Simulation summary

- hexagonal ordered Ba<sub>0.5</sub>Ca<sub>0.5</sub>Hg<sub>2</sub> (P6/mmm), (20-23) facet: DFT (r2SCAN) E<sub>vac</sub> − E<sub>F</sub> 2.94 eV